Relaxed structures from a DFT study of these cases:
- an O vacancy with added 2 F near the interface of SiO2 on 4H-SiC(11-20)
- an O vacancy near the interface of SiO2 on 4H-SiC(11-20)

They can include metastable forms and reference structures, such as a clean host or a free molecule. Learned potentials proposed many of the starting structures, and made any amorphous part.

A periodic cell (C80F2H4O56Si106, charge +4), relaxed in r2SCAN:
248
Lattice="10.6618 0 0 0 10.0772 0 0.455 0.5969 26.1351" pbc="T T T"
C 8.104 2.151 0.508
Si 2.818 0.221 0.599
C 2.816 2.126 0.574
Si 6.337 7.64 0.648
C 6.426 9.549 0.586
Si 8.13 0.26 0.698
Si 1.008 2.661 0.716
Si 6.325 2.754 0.729
Si 4.565 5.221 0.689
C 4.548 7.112 0.653
C 10.047 7.249 0.731
C 1.081 9.562 0.73
C 0.927 4.561 0.756
C 6.332 4.626 0.787
Si 9.911 5.374 0.755
Si 1.168 7.665 0.876
Si 5.445 0.182 2.148
Si 9.004 2.749 2.104
Si 0.111 0.191 2.247
C 0.118 2.074 2.233
C 5.456 2.066 2.238
Si 3.682 2.7 2.159
C 3.684 4.585 2.225
C 9.028 4.642 2.249
C 7.271 7.128 2.215
Si 3.724 7.737 2.233
Si 9.041 7.789 2.228
C 3.669 9.641 2.183
C 9.012 9.678 2.222
Si 1.897 5.18 2.264
Si 7.233 5.239 2.28
C 1.985 7.063 2.368
Si 2.807 0.189 3.745
C 2.793 2.079 3.725
C 8.132 2.105 3.704
C 6.351 9.631 3.706
Si 8.123 0.214 3.757
Si 1.006 2.697 3.769
Si 6.34 2.701 3.759
C 1.015 4.579 3.802
C 6.348 4.588 3.797
Si 4.566 5.219 3.769
Si 9.899 5.228 3.791
C 4.606 7.115 3.77
C 9.912 7.129 3.776
Si 1.033 7.732 3.826
Si 6.375 7.744 3.758
C 1.028 9.624 3.756
Si 0.13 0.182 5.314
Si 5.461 0.177 5.285
C 0.125 2.068 5.308
C 5.461 2.067 5.301
Si 3.677 2.697 5.274
Si 9.009 2.707 5.272
C 3.687 4.583 5.31
C 9.015 4.59 5.32
Si 1.907 5.213 5.33
Si 7.233 5.219 5.323
C 1.919 7.106 5.347
C 7.247 7.113 5.309
Si 3.698 7.732 5.307
Si 9.019 7.741 5.315
C 3.687 9.62 5.288
C 9.01 9.632 5.292
Si 2.796 0.171 6.838
Si 8.124 0.176 6.843
C 2.792 2.064 6.817
C 8.124 2.068 6.823
Si 1.013 2.694 6.846
Si 6.345 2.694 6.833
C 4.578 7.104 6.846
Si 6.353 7.73 6.846
C 1.016 9.618 6.846
C 6.347 9.618 6.83
C 1.019 4.579 6.863
C 6.349 4.579 6.858
Si 4.57 5.212 6.852
Si 9.903 5.216 6.853
C 9.906 7.11 6.853
Si 1.024 7.73 6.871
C 5.448 2.056 8.376
C 10.782 2.062 8.391
Si 3.669 2.688 8.353
Si 9.011 2.693 8.364
C 3.683 4.573 8.394
C 9.013 4.578 8.386
Si 1.905 5.208 8.399
Si 7.239 5.213 8.385
C 1.909 7.101 8.404
C 7.24 7.103 8.39
Si 3.685 7.72 8.382
Si 9.017 7.728 8.391
C 3.679 9.608 8.379
C 9.007 9.616 8.382
Si 5.452 10.238 8.382
Si 10.785 10.247 8.392
C 2.776 2.05 9.877
C 8.109 2.057 9.91
Si 1.002 2.687 9.93
Si 6.348 2.691 9.883
C 1.018 4.57 9.94
C 6.346 4.571 9.933
Si 4.567 5.204 9.934
Si 9.907 5.208 9.915
C 4.578 7.091 9.916
C 9.907 7.1 9.93
Si 1.021 7.723 9.938
Si 6.35 7.72 9.924
C 1.003 9.616 9.936
C 6.337 9.609 9.934
Si 2.782 10.232 9.918
Si 8.115 10.235 9.921
Si 3.639 2.685 11.388
Si 9.003 2.691 11.425
Si 7.25 5.218 11.441
Si 3.686 7.692 11.447
C 5.413 2.041 11.457
C 10.753 2.066 11.499
C 3.683 4.555 11.488
C 9.011 4.571 11.453
Si 1.909 5.205 11.476
C 1.912 7.095 11.472
C 7.257 7.103 11.472
Si 9.041 7.724 11.475
C 3.669 9.584 11.468
C 8.991 9.61 11.464
Si 5.429 10.215 11.476
Si 10.77 10.242 11.48
C 2.708 2.008 12.832
Si 6.426 2.752 12.781
C 4.622 7.017 12.943
C 8.057 2.016 13.002
Si 0.975 2.712 13.046
C 6.34 4.544 13.043
C 1.051 4.609 13.035
Si 9.935 5.223 12.968
C 9.932 7.102 13.023
Si 1.054 7.737 13.023
Si 6.361 7.698 13.007
C 0.986 9.609 13.021
C 6.287 9.62 13.041
Si 2.751 10.21 12.988
Si 8.076 10.189 13.004
Si 4.556 5.141 13.063
Si 3.418 2.579 14.355
Si 8.964 2.715 14.453
C 9.046 4.582 14.466
Si 7.321 5.229 14.498
C 2.061 7.21 14.548
Si 3.853 7.65 14.46
C 3.699 9.543 14.544
C 8.962 9.528 14.488
Si 10.678 10.191 14.531
C 10.698 2.009 14.58
Si 1.905 5.325 14.591
C 7.227 7.074 14.557
Si 8.995 7.667 14.564
C 3.615 4.446 14.651
Si 5.496 10.123 14.692
C 5.079 1.904 15.02
H 2.665 1.908 15.442
H 8.485 9.913 15.398
F 6.613 4.676 15.821
O 0.917 5.057 15.835
O 4.746 7.21 15.78
O 3.03 9.484 15.816
O 8.404 2.307 15.945
O 9.673 6.9 15.88
O 0.537 9.449 15.885
O 6.231 9.361 15.919
O 0.287 2.423 15.978
Si 9.976 5.29 15.951
Si 1.751 8.389 16.005
O 5.232 2.571 16.121
Si 6.297 7.712 16.072
Si 4.176 4.032 16.392
Si 9.631 2.764 16.959
F 2.882 3.373 17.027
O 9.54 4.385 17.222
O 1.683 7.57 17.367
O 6.985 7.345 17.482
O 4.762 4.906 17.567
O 9.61 2.002 18.335
Si 1.783 7.831 18.973
Si 7.241 8.052 18.961
O 8.666 8.836 18.953
Si 4.774 4.458 19.148
O 5.936 8.988 19.121
O 3.338 8.184 19.175
O 4.181 2.985 19.335
O 0.668 8.943 19.329
O 6.322 4.442 19.535
O 3.975 0.489 19.576
Si 4.496 9.084 19.841
Si 9.37 2.097 19.937
O 1.498 6.518 19.873
O 3.902 5.491 19.989
Si 9.877 9.2 19.992
Si 3.453 1.844 20.203
O 1.853 2.039 20.163
O 7.308 7.061 20.223
O 7.844 2.45 20.286
O 9.748 0.647 20.484
O 10.288 3.217 20.64
Si 7.019 3.722 20.807
Si 2.556 5.763 20.849
Si 1.105 2.998 21.233
O 1.871 4.412 21.379
O 9.768 8.375 21.373
O 4.648 8.674 21.396
O 7.882 4.874 21.516
Si 7.261 6.353 21.677
O 3.772 1.86 21.786
O 5.901 3.289 21.867
O 3.065 6.66 22.102
O 5.728 6.393 22.22
Si 4.477 7.41 22.39
Si 5.037 2.228 22.688
O 1.057 2.329 22.729
O 8.17 7.031 22.834
Si 9.052 8.374 22.805
O 5.902 0.91 22.992
O 8.062 9.61 23.12
Si 7.217 0.667 23.88
O 8.079 2.039 23.934
O 4.476 7.962 23.915
O 10.05 3.793 24.015
O 10.208 8.325 23.955
O 4.544 2.879 24.076
Si 0.872 3.154 24.099
O 2.224 4.058 24.327
O 7.584 4.575 24.428
Si 8.654 3.333 24.702
Si 3.636 3.704 25.09
Si 3.98 8.399 25.358
Si 10.299 8.987 25.398
O 6.509 10.432 25.362
O 4.31 5.131 25.514
Si 7.769 5.829 25.462
O 7.46 7.456 25.467
O 3.874 10.038 25.481
O 9.191 10.155 25.533
O 0.769 2.468 25.587
O 0.985 9.997 25.571
H 6.009 2.871 25.72
O 9.378 5.684 25.654
O 2.478 7.8 25.692
H 1.905 5.552 26.015

A periodic cell (C80F2H4O56Si106), relaxed in r2SCAN:
248
Lattice="10.6618 0 0 0 10.0772 0 0.455 0.5969 26.1351" pbc="T T T"
C 8.111 2.127 0.521
Si 2.81 0.172 0.625
C 2.823 2.092 0.588
C 6.428 9.53 0.615
Si 8.126 0.224 0.714
Si 4.577 5.201 0.72
C 4.559 7.09 0.664
C 10.058 7.234 0.737
Si 6.35 7.635 0.667
Si 1.018 2.641 0.754
Si 6.336 2.735 0.765
C 0.935 4.539 0.773
C 6.341 4.607 0.815
Si 9.926 5.363 0.782
C 1.096 9.526 0.761
Si 1.186 7.68 0.883
Si 9.021 2.737 2.133
Si 0.128 0.179 2.224
Si 5.451 0.158 2.159
Si 3.697 2.677 2.183
C 3.686 4.56 2.238
C 7.274 7.115 2.224
Si 9.05 7.778 2.232
C 3.678 9.624 2.197
C 9.017 9.665 2.228
C 5.463 2.046 2.253
C 0.119 2.062 2.251
C 9.029 4.628 2.265
Si 1.913 5.168 2.284
Si 7.251 5.231 2.308
Si 3.722 7.72 2.251
C 1.985 7.038 2.369
Si 2.8 0.171 3.746
C 2.792 2.063 3.734
C 8.131 2.091 3.715
C 6.356 9.619 3.724
Si 8.126 0.198 3.756
Si 1.01 2.683 3.786
Si 6.349 2.685 3.78
C 1.015 4.564 3.813
C 6.347 4.575 3.812
Si 4.576 5.203 3.782
Si 9.908 5.216 3.804
C 4.611 7.102 3.777
C 9.914 7.118 3.783
Si 1.035 7.722 3.821
Si 6.379 7.735 3.766
C 1.027 9.612 3.763
Si 0.128 0.167 5.305
Si 5.459 0.166 5.283
C 0.122 2.057 5.316
C 5.458 2.059 5.312
Si 3.679 2.682 5.286
Si 9.011 2.692 5.287
C 3.683 4.572 5.317
C 9.013 4.579 5.327
Si 1.908 5.201 5.336
Si 7.237 5.207 5.337
C 1.917 7.097 5.346
C 7.248 7.103 5.313
Si 3.695 7.722 5.309
Si 9.019 7.733 5.316
C 3.684 9.611 5.291
C 9.008 9.623 5.298
Si 2.79 0.161 6.833
Si 8.119 0.167 6.838
C 2.786 2.056 6.822
C 8.117 2.061 6.831
C 4.577 7.094 6.845
Si 6.351 7.722 6.846
C 1.012 9.61 6.848
C 6.343 9.61 6.832
Si 1.008 2.68 6.855
Si 6.34 2.681 6.854
C 1.014 4.569 6.867
C 6.344 4.57 6.869
Si 4.57 5.2 6.857
Si 9.901 5.204 6.86
C 9.905 7.101 6.854
Si 1.02 7.721 6.868
C 5.446 2.054 8.393
C 10.774 2.055 8.395
Si 3.668 2.675 8.363
Si 8.999 2.68 8.38
C 3.678 4.564 8.395
C 9.008 4.568 8.389
Si 1.902 5.196 8.402
Si 7.232 5.199 8.403
C 1.906 7.093 8.4
C 7.237 7.094 8.387
Si 3.683 7.713 8.379
Si 9.011 7.72 8.389
C 3.673 9.601 8.374
C 9.001 9.609 8.38
Si 5.448 10.235 8.378
Si 10.778 10.239 8.387
C 2.771 2.043 9.879
C 8.1 2.051 9.916
Si 0.996 2.674 9.94
Si 6.327 2.672 9.943
C 1.012 4.562 9.938
C 6.341 4.561 9.946
Si 4.568 5.189 9.939
Si 9.896 5.195 9.921
C 4.575 7.081 9.906
C 9.903 7.091 9.924
Si 1.015 7.715 9.932
Si 6.348 7.714 9.922
C 0.996 9.608 9.93
C 6.328 9.604 9.923
Si 2.777 10.226 9.912
Si 8.105 10.233 9.917
Si 3.652 2.663 11.402
C 9.003 4.563 11.449
Si 3.685 7.686 11.437
C 5.427 2.05 11.492
C 10.741 2.061 11.497
Si 8.973 2.674 11.456
C 3.682 4.544 11.482
Si 1.913 5.191 11.473
Si 7.228 5.192 11.481
C 1.908 7.085 11.461
C 7.254 7.09 11.458
Si 9.027 7.72 11.464
C 3.662 9.575 11.452
C 8.982 9.605 11.456
Si 5.423 10.233 11.465
Si 10.758 10.24 11.471
C 2.693 1.994 12.83
Si 9.931 5.212 12.95
C 4.62 7.005 12.919
C 8.056 2.028 12.991
Si 0.985 2.701 13.041
C 1.042 4.598 13.022
C 9.927 7.094 13.007
Si 1.048 7.723 13.012
Si 6.352 7.713 12.975
C 0.972 9.596 13.008
C 6.278 9.612 13.007
Si 2.738 10.197 12.975
Si 8.058 10.208 12.991
Si 6.303 2.673 13.069
C 6.349 4.55 13.062
Si 4.564 5.126 13.065
Si 3.509 2.509 14.34
Si 8.959 2.706 14.429
Si 3.835 7.656 14.418
C 9.046 4.584 14.45
Si 7.317 5.261 14.492
C 7.226 7.116 14.527
C 2.047 7.18 14.531
Si 8.99 7.677 14.538
C 3.695 9.502 14.484
C 8.96 9.533 14.471
Si 10.674 10.19 14.514
C 5.309 2.043 14.598
C 10.7 2.008 14.579
C 3.599 4.435 14.611
Si 1.915 5.297 14.574
Si 5.418 10.211 14.606
H 2.793 1.853 15.438
H 8.472 9.914 15.376
O 4.747 7.232 15.746
O 0.913 5.046 15.821
O 3.034 9.443 15.81
O 8.417 2.316 15.943
O 5.343 2.728 15.914
F 6.752 4.841 15.922
Si 9.976 5.292 15.914
O 9.663 6.902 15.864
O 0.533 9.434 15.867
O 6.173 9.445 15.855
O 0.302 2.409 15.986
Si 6.274 7.798 16.002
Si 1.757 8.375 15.963
Si 4.265 3.953 16.294
Si 9.643 2.781 16.934
F 2.949 3.373 17.009
O 9.555 4.399 17.211
O 6.962 7.465 17.44
O 1.666 7.581 17.356
O 4.79 4.864 17.511
O 9.615 2.042 18.335
Si 1.772 7.838 18.946
Si 7.228 8.105 18.926
O 8.655 8.892 18.963
Si 4.765 4.448 19.073
O 3.333 8.172 19.183
O 5.928 9.037 19.165
O 0.666 8.955 19.334
O 4.198 2.974 19.35
O 6.299 4.452 19.534
O 3.91 0.484 19.576
Si 4.47 9.097 19.847
Si 9.372 2.132 19.927
O 3.877 5.476 19.923
O 1.482 6.528 19.858
Si 9.877 9.233 19.996
Si 3.448 1.856 20.21
O 1.848 2.062 20.183
O 7.311 7.075 20.165
O 7.844 2.473 20.286
O 9.764 0.684 20.478
O 10.284 3.245 20.653
Si 7 3.739 20.8
Si 2.559 5.769 20.809
Si 1.099 3.019 21.253
O 1.867 4.434 21.374
O 9.77 8.417 21.379
O 4.613 8.707 21.41
O 7.871 4.9 21.486
Si 7.256 6.384 21.629
O 3.79 1.854 21.789
O 5.902 3.301 21.876
O 3.071 6.663 22.061
O 5.72 6.423 22.16
Si 4.467 7.426 22.39
Si 5.049 2.229 22.704
O 1.061 2.346 22.74
O 8.156 7.06 22.784
Si 9.047 8.398 22.816
O 5.924 0.92 22.992
O 8.054 9.629 23.115
Si 7.222 0.675 23.924
O 8.09 2.048 23.934
O 4.469 7.939 23.918
O 10.057 3.78 24.031
O 10.191 8.318 23.96
O 4.543 2.876 24.08
Si 0.88 3.149 24.134
O 2.242 4.041 24.334
O 7.601 4.574 24.44
Si 8.663 3.323 24.746
Si 3.644 3.677 25.132
Si 3.984 8.372 25.384
Si 10.322 8.997 25.41
O 6.496 10.47 25.377
O 4.327 5.106 25.533
Si 7.776 5.808 25.507
O 7.461 7.431 25.474
O 0.986 9.97 25.535
O 3.887 10.01 25.489
O 9.163 10.126 25.529
O 0.778 2.461 25.608
H 6.025 2.888 25.738
O 9.387 5.658 25.678
O 2.493 7.76 25.699
H 1.916 5.536 26.038

A periodic cell (C80F2H4O56Si106), relaxed in r2SCAN:
248
Lattice="10.6618 0 0 0 10.0772 0 0.455 0.5969 26.1351" pbc="T T T"
C 8.104 2.11 0.524
Si 2.804 0.145 0.608
C 2.827 2.07 0.588
C 6.418 9.517 0.619
Si 8.12 0.208 0.71
Si 4.569 5.186 0.719
C 4.548 7.074 0.657
C 10.044 7.219 0.741
Si 6.339 7.622 0.655
C 1.079 9.511 0.743
Si 1.024 2.633 0.775
Si 6.332 2.722 0.772
C 0.934 4.529 0.772
C 6.335 4.594 0.814
Si 9.919 5.351 0.779
Si 1.165 7.669 0.889
Si 9.024 2.733 2.134
Si 0.128 0.176 2.217
Si 5.45 0.154 2.161
Si 3.701 2.671 2.185
C 3.686 4.555 2.241
C 7.269 7.112 2.216
Si 3.719 7.717 2.246
Si 9.046 7.776 2.23
C 3.675 9.62 2.188
C 9.017 9.663 2.225
C 5.464 2.042 2.262
C 0.123 2.061 2.267
C 9.03 4.624 2.265
Si 1.914 5.168 2.282
Si 7.251 5.228 2.303
C 1.982 7.039 2.37
Si 2.805 0.177 3.742
C 2.799 2.069 3.741
C 8.139 2.098 3.719
C 6.361 9.626 3.724
Si 8.132 0.206 3.754
Si 1.018 2.691 3.794
Si 6.357 2.693 3.782
C 1.022 4.573 3.815
C 6.355 4.583 3.813
Si 4.583 5.21 3.78
Si 9.915 5.224 3.8
C 4.615 7.109 3.772
C 9.918 7.126 3.78
Si 1.039 7.73 3.82
Si 6.382 7.742 3.761
C 1.032 9.62 3.759
Si 0.14 0.185 5.303
Si 5.471 0.183 5.283
C 0.136 2.076 5.326
C 5.472 2.077 5.317
Si 3.693 2.7 5.29
Si 9.025 2.71 5.288
C 3.696 4.59 5.319
C 9.027 4.597 5.327
Si 1.922 5.22 5.333
Si 7.251 5.225 5.334
C 1.929 7.116 5.345
C 7.26 7.121 5.308
Si 3.707 7.741 5.305
Si 9.03 7.751 5.312
C 3.696 9.629 5.288
C 9.02 9.642 5.296
Si 2.809 0.191 6.833
Si 8.137 0.196 6.837
C 2.806 2.085 6.833
C 8.136 2.089 6.835
C 4.595 7.123 6.84
Si 6.369 7.75 6.843
C 1.03 9.639 6.846
C 6.361 9.639 6.832
Si 1.029 2.709 6.859
Si 6.36 2.709 6.854
C 1.035 4.598 6.868
C 6.365 4.599 6.871
Si 4.59 5.229 6.855
Si 9.921 5.233 6.854
C 9.923 7.13 6.85
Si 1.038 7.75 6.864
Si 5.473 0.198 8.378
Si 10.802 0.201 8.386
C 5.473 2.093 8.396
C 10.802 2.095 8.403
Si 3.695 2.715 8.373
Si 9.026 2.719 8.379
C 3.706 4.604 8.398
C 9.036 4.607 8.386
Si 1.93 5.236 8.399
Si 7.261 5.238 8.401
C 1.931 7.132 8.395
C 7.262 7.133 8.384
Si 3.707 7.754 8.373
Si 9.036 7.759 8.384
C 3.697 9.642 8.374
C 9.025 9.648 8.377
C 2.805 2.095 9.902
C 8.135 2.099 9.919
Si 1.03 2.726 9.945
Si 6.361 2.722 9.94
C 1.049 4.613 9.939
C 6.379 4.612 9.95
Si 4.606 5.24 9.937
Si 9.932 5.244 9.912
C 4.606 7.133 9.899
C 9.934 7.14 9.918
Si 1.045 7.765 9.926
Si 6.379 7.764 9.919
C 1.026 9.658 9.928
C 6.359 9.652 9.922
Si 2.806 10.278 9.914
Si 8.135 10.282 9.915
Si 3.694 2.727 11.427
C 9.049 4.62 11.442
Si 3.719 7.753 11.424
C 5.467 2.109 11.487
C 10.787 2.122 11.505
Si 9.017 2.731 11.454
C 3.734 4.607 11.485
Si 1.965 5.252 11.467
Si 7.275 5.253 11.484
C 1.944 7.146 11.453
C 7.289 7.15 11.458
Si 9.062 7.778 11.458
C 3.693 9.644 11.453
C 9.018 9.663 11.452
Si 5.459 10.292 11.463
Si 10.793 10.3 11.469
C 2.753 2.083 12.892
Si 10.008 5.276 12.925
C 4.657 7.086 12.905
C 8.104 2.09 12.991
Si 6.352 2.739 13.047
Si 1.038 2.771 13.05
C 1.115 4.669 13.019
C 9.965 7.159 12.998
Si 1.082 7.796 13
Si 6.391 7.781 12.977
C 1.011 9.667 13.002
C 6.313 9.683 13.008
Si 2.773 10.288 12.977
Si 8.096 10.27 12.988
C 6.405 4.618 13.08
Si 4.617 5.21 13.062
Si 3.567 2.637 14.413
Si 9.025 2.769 14.422
C 9.157 4.64 14.41
Si 3.852 7.779 14.372
Si 7.434 5.317 14.491
C 7.258 7.173 14.54
C 2.08 7.272 14.517
Si 9.032 7.734 14.539
C 3.722 9.62 14.477
C 8.998 9.591 14.464
Si 10.712 10.251 14.51
C 10.762 2.065 14.578
C 5.374 2.161 14.588
C 3.667 4.545 14.625
Si 1.982 5.391 14.573
Si 5.461 10.317 14.606
H 8.51 9.974 15.369
H 2.895 2.097 15.611
O 4.747 7.429 15.7
O 5.556 2.94 15.83
O 0.996 5.113 15.826
O 3.039 9.557 15.792
O 6.236 9.558 15.841
O 8.496 2.369 15.937
Si 10.051 5.34 15.902
O 9.713 6.948 15.855
O 0.549 9.496 15.872
O 0.377 2.461 15.984
F 7.175 4.829 15.98
Si 6.285 7.907 15.986
Si 1.787 8.454 15.961
Si 4.575 4.236 16.231
Si 9.717 2.828 16.934
F 5.265 5.472 16.933
O 9.651 4.445 17.204
O 1.673 7.631 17.336
O 3.695 3.826 17.529
O 6.884 7.578 17.451
O 9.684 2.08 18.331
Si 4.28 3.867 19.043
Si 1.695 7.716 18.95
Si 7.042 8.179 18.956
O 8.512 8.874 19.027
O 3.305 7.814 19.237
O 5.714 9.118 19.169
O 5.856 4.197 19.269
O 0.573 8.838 19.339
O 4.164 2.349 19.532
O 1.311 6.398 19.819
Si 9.222 2.078 19.88
Si 4.292 8.893 19.923
O 3.283 10.133 19.925
O 7.654 2.406 20.024
O 3.435 4.869 19.962
Si 9.788 9.171 20.005
O 7.024 7.116 20.167
O 1.67 2.103 20.329
O 9.647 0.636 20.433
Si 3.169 1.539 20.47
Si 6.717 3.623 20.529
O 10.015 3.151 20.782
Si 2.295 5.587 20.836
O 7.608 4.816 21.154
Si 0.828 2.982 21.39
O 9.704 8.375 21.399
O 4.625 8.495 21.446
O 1.423 4.467 21.594
Si 7.092 6.285 21.556
O 5.73 3.158 21.71
O 3.615 1.641 22.015
O 2.981 6.509 21.985
O 5.61 6.208 22.219
Si 4.371 7.232 22.411
Si 4.976 2.154 22.706
O 8.075 6.924 22.681
O 0.913 2.227 22.832
Si 8.95 8.283 22.817
O 5.912 0.89 22.998
O 7.966 9.516 23.149
Si 7.203 0.631 23.93
O 8.094 1.996 23.93
O 4.36 7.795 23.922
O 10.091 8.219 23.977
O 4.595 2.91 24.071
O 10.041 3.779 24.083
Si 0.844 3.1 24.189
O 2.235 3.956 24.332
O 7.589 4.543 24.435
Si 8.639 3.285 24.75
Si 3.649 3.648 25.131
Si 3.948 8.321 25.379
Si 10.291 8.956 25.397
O 6.473 10.467 25.389
O 4.303 5.09 25.541
Si 7.761 5.784 25.5
O 7.437 7.409 25.456
O 0.959 9.937 25.515
O 3.866 9.964 25.469
O 9.142 10.098 25.522
O 0.75 2.434 25.664
H 6.019 2.871 25.749
O 9.37 5.655 25.682
O 2.459 7.724 25.713
H 1.916 5.519 26.035

A periodic cell (C80F2H4O56Si106), relaxed in r2SCAN:
248
Lattice="10.6618 0 0 0 10.0772 0 0.455 0.5969 26.1351" pbc="T T T"
C 8.103 2.11 0.524
Si 2.804 0.145 0.608
C 2.827 2.07 0.588
C 6.418 9.517 0.619
Si 8.12 0.208 0.71
Si 4.569 5.186 0.719
C 4.548 7.074 0.657
C 10.044 7.219 0.741
Si 6.339 7.622 0.655
C 1.079 9.511 0.743
Si 1.024 2.633 0.775
Si 6.332 2.722 0.772
C 0.934 4.529 0.772
C 6.335 4.594 0.814
Si 9.919 5.351 0.779
Si 1.165 7.669 0.889
Si 9.024 2.733 2.134
Si 0.128 0.176 2.217
Si 5.45 0.154 2.161
Si 3.701 2.671 2.185
C 3.686 4.555 2.241
C 7.269 7.112 2.216
Si 3.719 7.717 2.246
Si 9.046 7.776 2.23
C 3.675 9.62 2.188
C 9.017 9.663 2.225
C 5.464 2.042 2.262
C 0.123 2.061 2.267
C 9.03 4.624 2.265
Si 1.913 5.168 2.282
Si 7.251 5.228 2.303
C 1.982 7.039 2.37
Si 2.805 0.177 3.742
C 2.799 2.069 3.741
C 8.139 2.098 3.719
C 6.361 9.626 3.724
Si 8.132 0.206 3.754
Si 1.018 2.691 3.794
Si 6.357 2.693 3.782
C 1.022 4.573 3.815
C 6.355 4.583 3.813
Si 4.583 5.21 3.78
Si 9.915 5.224 3.8
C 4.615 7.109 3.772
C 9.918 7.126 3.78
Si 1.039 7.73 3.82
Si 6.382 7.742 3.761
C 1.032 9.62 3.759
Si 0.14 0.185 5.303
Si 5.471 0.183 5.283
C 0.136 2.076 5.326
C 5.472 2.077 5.317
Si 3.693 2.7 5.29
Si 9.025 2.71 5.288
C 3.696 4.59 5.319
C 9.027 4.597 5.327
Si 1.922 5.22 5.333
Si 7.251 5.225 5.334
C 1.929 7.116 5.345
C 7.26 7.121 5.309
Si 3.707 7.741 5.305
Si 9.03 7.751 5.312
C 3.696 9.629 5.288
C 9.02 9.642 5.296
Si 2.809 0.191 6.833
Si 8.137 0.196 6.837
C 2.806 2.085 6.833
C 8.136 2.089 6.835
C 4.595 7.124 6.84
Si 6.369 7.75 6.843
C 1.03 9.639 6.846
C 6.361 9.639 6.832
Si 1.029 2.709 6.859
Si 6.36 2.709 6.854
C 1.035 4.598 6.868
C 6.365 4.599 6.871
Si 4.59 5.229 6.855
Si 9.921 5.233 6.854
C 9.923 7.13 6.85
Si 1.038 7.75 6.864
Si 5.473 0.198 8.378
Si 10.802 0.201 8.386
C 5.473 2.093 8.396
C 10.802 2.095 8.403
Si 3.695 2.715 8.373
Si 9.026 2.719 8.379
C 3.706 4.604 8.398
C 9.036 4.607 8.386
Si 1.93 5.236 8.399
Si 7.261 5.238 8.401
C 1.931 7.132 8.395
C 7.262 7.133 8.384
Si 3.707 7.754 8.373
Si 9.036 7.759 8.384
C 3.697 9.642 8.374
C 9.025 9.648 8.377
C 2.805 2.095 9.902
C 8.135 2.099 9.919
Si 1.03 2.726 9.945
Si 6.361 2.722 9.94
C 1.049 4.613 9.939
C 6.379 4.612 9.95
Si 4.606 5.24 9.937
Si 9.932 5.244 9.912
C 4.606 7.133 9.899
C 9.934 7.14 9.918
Si 1.045 7.765 9.926
Si 6.379 7.764 9.919
C 1.026 9.658 9.928
C 6.359 9.652 9.922
Si 2.806 10.278 9.914
Si 8.135 10.282 9.915
Si 3.694 2.727 11.427
C 9.049 4.62 11.442
Si 3.719 7.753 11.424
C 5.467 2.109 11.487
C 10.787 2.122 11.505
Si 9.017 2.731 11.454
C 3.734 4.607 11.485
Si 1.965 5.252 11.467
Si 7.275 5.253 11.484
C 1.944 7.146 11.453
C 7.289 7.15 11.458
Si 9.062 7.778 11.458
C 3.693 9.644 11.453
C 9.017 9.663 11.452
Si 5.459 10.292 11.463
Si 10.792 10.3 11.469
C 2.753 2.083 12.892
Si 10.008 5.276 12.925
C 4.657 7.086 12.905
C 8.104 2.09 12.991
Si 6.352 2.739 13.047
Si 1.038 2.771 13.05
C 1.115 4.669 13.019
C 9.965 7.159 12.998
Si 1.082 7.796 13
Si 6.391 7.781 12.977
C 1.011 9.667 13.002
C 6.313 9.683 13.008
Si 2.773 10.288 12.977
Si 8.096 10.27 12.988
C 6.405 4.618 13.08
Si 4.617 5.21 13.062
Si 3.567 2.637 14.413
Si 9.025 2.769 14.422
C 9.157 4.64 14.41
Si 3.852 7.779 14.372
Si 7.434 5.317 14.491
C 7.258 7.173 14.54
C 2.08 7.272 14.517
Si 9.032 7.734 14.539
C 3.722 9.62 14.477
C 8.998 9.591 14.464
Si 10.712 10.251 14.51
C 10.762 2.065 14.578
C 5.374 2.161 14.588
C 3.667 4.545 14.625
Si 1.982 5.391 14.573
Si 5.461 10.317 14.606
H 8.51 9.974 15.369
H 2.895 2.097 15.611
O 4.747 7.429 15.7
O 5.556 2.94 15.83
O 0.996 5.113 15.826
O 3.039 9.557 15.792
O 6.236 9.558 15.841
O 8.496 2.369 15.937
Si 10.051 5.34 15.902
O 9.713 6.948 15.855
O 0.549 9.496 15.872
O 0.377 2.461 15.984
F 7.175 4.829 15.98
Si 6.285 7.907 15.986
Si 1.787 8.454 15.961
Si 4.575 4.236 16.231
Si 9.717 2.828 16.934
F 5.265 5.472 16.933
O 9.651 4.445 17.204
O 1.673 7.631 17.336
O 3.695 3.826 17.529
O 6.884 7.578 17.451
O 9.684 2.08 18.331
Si 4.28 3.868 19.043
Si 1.695 7.717 18.95
Si 7.042 8.179 18.956
O 8.512 8.874 19.027
O 3.305 7.814 19.237
O 5.714 9.118 19.168
O 5.856 4.197 19.269
O 0.573 8.838 19.339
O 4.163 2.349 19.532
O 1.311 6.398 19.819
Si 9.222 2.078 19.88
Si 4.292 8.893 19.923
O 3.283 10.133 19.924
O 7.654 2.406 20.024
O 3.435 4.87 19.962
Si 9.788 9.171 20.005
O 7.025 7.116 20.167
O 1.67 2.102 20.329
O 9.646 0.636 20.433
Si 3.169 1.539 20.47
Si 6.717 3.623 20.529
O 10.015 3.151 20.782
Si 2.295 5.588 20.836
O 7.608 4.816 21.154
Si 0.828 2.983 21.39
O 9.704 8.375 21.399
O 4.625 8.496 21.446
O 1.423 4.466 21.593
Si 7.092 6.285 21.556
O 5.729 3.158 21.71
O 3.615 1.64 22.015
O 2.981 6.509 21.985
O 5.61 6.209 22.219
Si 4.371 7.232 22.411
Si 4.976 2.154 22.706
O 8.075 6.924 22.681
O 0.913 2.227 22.832
Si 8.95 8.283 22.817
O 5.912 0.89 22.998
O 7.966 9.516 23.149
Si 7.203 0.631 23.93
O 8.094 1.996 23.93
O 4.36 7.795 23.922
O 10.091 8.219 23.977
O 4.595 2.91 24.071
O 10.041 3.78 24.084
Si 0.844 3.1 24.189
O 2.235 3.956 24.332
O 7.588 4.543 24.435
Si 8.639 3.285 24.75
Si 3.649 3.648 25.131
Si 3.948 8.321 25.379
Si 10.291 8.956 25.397
O 6.473 10.467 25.389
O 4.303 5.09 25.541
Si 7.761 5.784 25.5
O 7.437 7.409 25.456
O 0.959 9.937 25.515
O 3.866 9.964 25.469
O 9.142 10.098 25.522
O 0.75 2.434 25.664
H 6.019 2.871 25.749
O 9.369 5.655 25.682
O 2.459 7.724 25.713
H 1.916 5.519 26.035
